{"formula": "Hf2Mg2SrO7", "sg": "No. 139", "xc": "DFT (r2SCAN)", "magnitude of e²qQ/h at the Mg site [MHz]": 7.70, "highest-frequency Mg NQR line [MHz]": 2.31, "electric field gradient (EFG) Vzz at hafnium nuclei [×10²¹ V/m²]": 0.62, "quadrupole asymmetry parameter for hafnium": 0.00, "magnitude of e²qQ/h at the Hf site [MHz]": 50.2, "highest-frequency Hf NQR line [MHz]": 10.8}
{"formula": "VRb3Cl6", "sg": "No. 15", "xc": "r²SCAN+U+rVV10", "elastic stiffness C46 [GPa]": -0.3}
{"formula": "Fr2LiAlP2", "sg": "Ibam", "xc": "r²SCAN+SOC", "r2SCAN Eg w/ SOC [eV]": 1.85}
{"formula": "InBa3B9O18", "sg": "No. 176", "xc": "DFT (r2SCAN)", "band gap Eg neglecting spin-orbit coupling (r2SCAN) [eV]": 5.66}
{"formula": "HgBa2SbP", "sg": "No. 11", "xc": "r²SCAN+rVV10 shifted to the HSE06 gap", "refractive index along the b axis at 589 nm": 3.44, "n(589 nm) at 53° from the a axis": 3.60, "n(589 nm) at 36° from c": 3.69}
{"formula": "Sc2V3O8", "sg": "P-1", "xc": "r²SCAN+U", "cell volume per atom [A^3/atom]": 10.9}
{"formula": "C4H10BaN8O6", "sg": "No. 2", "xc": "r²SCAN+rVV10 shifted to the HSE06 gap", "refractive index at 589 nm for light polarized at 33° to b": 1.53, "n(589 nm) at 48° from c": 1.78, "n(589 nm) at 44° from c": 2.12}
{"formula": "SnZrSb", "sg": "No. 70", "xc": "DFT (r2SCAN)", "⟨V_Bader⟩(Zr) [Å³]": 16.2, "⟨V_Bader⟩(Sn) [Å³]": 28.1, "⟨V_Bader⟩(Sb) [Å³]": 30.0}